DFT (r2SCAN) run on GaAs (F-43m) with Sc replacing 3.12% of the Ga atoms (6.9×10²⁰ cm⁻³), regular array of uncharged dopant atoms, r2SCAN-optimized cell of the undoped host, site point group -43m (remark: not checked against measurements) finished: average bond length around Sc = 2.588 Å, deviation of the scandium position from the ideal site = 0.00 Å, mean nearest-neighbour distance at the substitution site in the pristine host = 2.454 Å